Simulation summary

## CuF2 (Pbca)
r2SCAN+U results
ΔEf: -1.86 eV per atom
experiment: CuF2 (P21/c): formation enthalpy -542.7 kJ/mol (298 K)

## MgTiRhPt (F4̄3m, #216)
r²SCAN results
ΔEf: -0.86 eV per atom

## Li₂AgMnBr₆ (P1, #1)
r2SCAN+U+rVV10 results
ΔEf: -1.13 eV per atom

## Y₆NiI₁₀ (P1̄, #2)
r2SCAN+rVV10 results
ΔEf: -1.41 eV per atom